Q: What does HSE06+D3 give for CuScSrTe3 in Cmcm, no. 63?
A: The computed electronic band gap is 0.76 eV.

Q: What does r2SCAN+rVV10 give for Ca4Cd3Pb in I4/mmm?
A: The computed electronic band gap is 0.00 eV.